{"compound": "Nd-Pt-Sn compound NdPtSn", "space_group": "P-62m, hexagonal", "method": "PBE", "D_calc [g/cc]": 10.85, "signed distance to the hull of all other phases (positive above) [meV/atom]": -118, "N(EF) [per eV per atom]": 0.33}
{"compound": "Zn2SnS4 (zinc tin sulfide)", "space_group": "I-42m, tetragonal", "method": "r2SCAN+rVV10", "D_calc [g/cc]": 4.07, "signed distance to the hull of all other phases (positive above) [meV/atom]": 49, "cohesive energy (E_coh) [eV per atom]": 3.46}
{"compound": "MgSiF6·2H2O", "space_group": "P-1, triclinic", "method": "r2SCAN+rVV10", "D_calc [g/cc]": 2.67, "signed distance to the hull of all other phases (positive above) [meV/atom]": 1, "cohesive energy (E_coh) [eV per atom]": 4.48}
{"compound": "LiNiTiO4 (lithium nickel titanium oxide)", "space_group": "Imma, orthorhombic", "method": "r2SCAN+U", "D_calc [g/cc]": 4.17}
{"compound": "Sr4Sn3VO12 (strontium tin vanadium oxide)", "space_group": "P21/c, monoclinic", "method": "r2SCAN+U", "D_calc [g/cc]": 6.11, "signed distance to the hull of all other phases (positive above) [meV/atom]": 24}
{"compound": "PtB (platinum monoboride)", "space_group": "P63/mmc, hexagonal", "method": "r²SCAN", "D_calc [g/cc]": 15.54, "cohesive energy (E_coh) [eV per atom]": 5.87, "N(EF) [per eV per atom]": 0.43, "expt.": "density = 17.25 g/cm³ (hexagonal, theoretical density from lattice)"}
{"compound": "Cs2TlTaS4 (cesium thallium tantalum sulfide)", "space_group": "Cmc21, orthorhombic", "method": "r²SCAN", "D_calc [g/cc]": 4.67, "signed distance to the hull of all other phases (positive above) [meV/atom]": 29, "cohesive energy (E_coh) [eV per atom]": 4.18}
{"compound": "TlI (thallium monoiodide)", "space_group": "I-43m, cubic", "method": "r²SCAN", "D_calc [g/cc]": 3.35, "signed distance to the hull of all other phases (positive above) [meV/atom]": 150, "cohesive energy (E_coh) [eV per atom]": 2.28, "expt.": "TlI (Cmcm): cohesive energy = 425 kJ/mol (heats of formation); TlI (phase not stated): density = 7.1 g/cm³ (one of two forms listed, form not named)"}
{"compound": "Fe2PSi", "space_group": "Pmn21, orthorhombic", "system": "no spin", "method": "r²SCAN", "D_calc [g/cc]": 6.41, "cohesive energy (E_coh) [eV per atom]": 4.63, "N(EF) [per eV per atom]": 0.42}
{"compound": "UFe2Si2 (uranium iron silicide)", "space_group": "I4/mmm, tetragonal", "method": "r²SCAN", "D_calc [g/cc]": 8.63, "signed distance to the hull of all other phases (positive above) [meV/atom]": -49, "cohesive energy (E_coh) [eV per atom]": 5.25, "N(EF) [per eV per atom]": 0.48}
{"compound": "ThIr2Si2 (thorium iridium silicide)", "space_group": "I4/mmm, tetragonal", "method": "r²SCAN", "D_calc [g/cc]": 12.54, "signed distance to the hull of all other phases (positive above) [meV/atom]": 171, "cohesive energy (E_coh) [eV per atom]": 6.90, "N(EF) [per eV per atom]": 0.50}
{"compound": "CsRhF4 (cesium rhodium fluoride)", "space_group": "C2/c, monoclinic", "method": "r²SCAN", "D_calc [g/cc]": 5.28, "cohesive energy (E_coh) [eV per atom]": 3.87}
{"compound": "LiAlO2 (lithium aluminium oxide)", "space_group": "I-42d, tetragonal", "method": "r²SCAN", "D_calc [g/cc]": 2.72, "signed distance to the hull of all other phases (positive above) [meV/atom]": 30, "cohesive energy (E_coh) [eV per atom]": 5.65, "expt.": "LiAlO2 (phase not stated): density = 2.55 g/cm³"}
{"compound": "BaSrI3", "space_group": "P3m1", "method": "r2SCAN+rVV10", "D_calc [g/cc]": 4.77, "signed distance to the hull of all other phases (positive above) [meV/atom]": 34, "cohesive energy (E_coh) [eV per atom]": 3.51}
{"compound": "CsVCl3 (cesium trichlorovanadate(II))", "space_group": "P63/mmc, hexagonal", "method": "r2SCAN+rVV10", "D_calc [g/cc]": 3.64, "signed distance to the hull of all other phases (positive above) [meV/atom]": -70, "cohesive energy (E_coh) [eV per atom]": 4.03}
{"compound": "ThPt5Ge", "space_group": "R-3m", "method": "r²SCAN", "D_calc [g/cc]": 17.03, "signed distance to the hull of all other phases (positive above) [meV/atom]": 31, "cohesive energy (E_coh) [eV per atom]": 6.27, "N(EF) [per eV per atom]": 0.30}
{"compound": "Ca2Pt2Ge (calcium platinum germanide)", "space_group": "Immm, orthorhombic", "method": "PBE", "D_calc [g/cc]": 8.38, "cohesive energy (E_coh) [eV per atom]": 4.64, "N(EF) [per eV per atom]": 0.48}
{"compound": "AgOCN (silver(I) cyanate)", "space_group": "P21/m, monoclinic", "method": "optB86b-vdW", "D_calc [g/cc]": 4.15, "signed distance to the hull of all other phases (positive above) [meV/atom]": 265, "expt.": "density = 4 g/cm³ (cyanate)"}
{"compound": "BiBeCl5 (bismuth beryllium chloride)", "space_group": "C2/c, monoclinic", "method": "r2SCAN+rVV10", "D_calc [g/cc]": 3.57, "signed distance to the hull of all other phases (positive above) [meV/atom]": 44, "cohesive energy (E_coh) [eV per atom]": 3.24}
{"compound": "BaMg2Sb2 (barium magnesium antimonide)", "space_group": "P-3m1, trigonal", "method": "r²SCAN", "D_calc [g/cc]": 4.38, "signed distance to the hull of all other phases (positive above) [meV/atom]": -125, "cohesive energy (E_coh) [eV per atom]": 3.08, "expt.": "density = 4.47 g/cm³ (Al2CaSi2 type, X-ray density)"}
{"compound": "AgCuSe", "space_group": "P212121", "method": "r2SCAN+rVV10", "D_calc [g/cc]": 7.45, "signed distance to the hull of all other phases (positive above) [meV/atom]": 35, "cohesive energy (E_coh) [eV per atom]": 3.44, "expt.": "AgCuSe (eucairite): density = 7.91 g/cm³ (X-ray density from cell)"}
{"compound": "LaAgSnSe3 (lanthanum silver tin selenide)", "space_group": "P3m1, trigonal", "method": "r2SCAN+rVV10", "D_calc [g/cc]": 6.23, "signed distance to the hull of all other phases (positive above) [meV/atom]": 116, "cohesive energy (E_coh) [eV per atom]": 4.25}
{"compound": "MnCo4Ga", "space_group": "Cmmm", "method": "r²SCAN", "D_calc [g/cc]": 8.53, "signed distance to the hull of all other phases (positive above) [meV/atom]": 13, "cohesive energy (E_coh) [eV per atom]": 4.31, "N(EF) [per eV per atom]": 0.69}
{"compound": "Na2Mg6O7 (sodium magnesium oxide)", "space_group": "R-3m, rhombohedral", "method": "r²SCAN", "D_calc [g/cc]": 3.00, "signed distance to the hull of all other phases (positive above) [meV/atom]": 110, "cohesive energy (E_coh) [eV per atom]": 4.69, "N(EF) [per eV per atom]": 0.23}